3R-MoSe2 (space group R3m), sheet, 5 layers by WC (remark: doubtful) => conduction band minimum below the vacuum level 4.01 eV
trigonal InN3Ti2 (space group P-3m1), (10-10) face, film thickness 5.3 Å by PBE => conduction band minimum below the vacuum level 4.56 eV
orthorhombic AlGa2N3 (space group Imm2), (010) face, film thickness 14.2 Å by PBE+D3(BJ) => conduction band minimum below the vacuum level 3.68 eV
rhombohedral GaInSe2 (space group R3m), sheet, 2 ML by PBEsol+D3 (remark: doubtful) => conduction band minimum below the vacuum level 4.17 eV
zinc-blende AsGa, (110) face, film thickness 8.1 Å by PBE => conduction band minimum below the vacuum level 3.88 eV [observed: electron affinity = 4.07 eV (single crystal, (110) face, photoelectric threshold minus gap)]
CrS3Si, sheet by rSCAN (remark: not the ground state) => conduction band minimum below the vacuum level 4.80 eV
monoclinic HfSe4Zr (space group C2/m), sheet, 3 ML by LDA => conduction band minimum below the vacuum level 5.46 eV
AlBiO3 (space group R-3), (11-20) surface, 7.6 Å film by r²SCAN => conduction band minimum below the vacuum level 3.03 eV
scheelite-type HfSiO4 (space group I41/a), (001) surface, 5.3 Å film by RPBE => conduction band minimum below the vacuum level 2.69 eV
hexagonal HgS (space group P6_3mc), (10-10) face, film thickness 10.8 Å by HSE06 => conduction band minimum below the vacuum level 4.75 eV
WSSe, sheet by revPBE (remark: doubtful) => conduction band minimum below the vacuum level 4.01 eV
trigonal Cd2SSe (space group P3m1), (11-20) face, film thickness 4.2 Å by r²SCAN => conduction band minimum below the vacuum level 3.63 eV